DFT results

DFT-r2SCAN predicts that In at the Σ9 (114)[1-10] symmetric tilt grain boundary in fcc Cu (substituting for Cu 3.2 Å from the boundary plane, one solute atom per 1.08 nm²) (remark: this method missed its lab check) has a segregation energy relative to a substitutional site in bulk Cu (negative = favorable segregation) of 0.01 eV.
DFT-PBEsol gives palladium at the coincidence-site-lattice interface between copper (111) and tantalum-terminated rock-salt TaN(111) (1 solute per 0.72 nm², 13:9 surface unit cell match, twist angle 13.9°, TaN strain -2.3% and -2.3%) (remark: not checked against measurements; an idealized interface, with no sites tried inside the TaN; the partner has distorted) a segregation energy at the most stable site, relative to a substitutional site in bulk Cu (negative = favorable segregation) of -0.12 eV.
DFT-PBEsol gives Ca at the coincidence interface of Cu(111) with β-Si3N4(0001) (one solute atom per 0.50 nm², matched at 9:1 surface cells, rotated by 0°, Si3N4 strained by -0.3% and -0.3%) (remark: not checked against measurements; an idealized interface, with no sites tried inside the Si3N4) a segregation energy at the most stable site, relative to a substitutional site in bulk Cu (negative = favorable segregation) of -2.11 eV.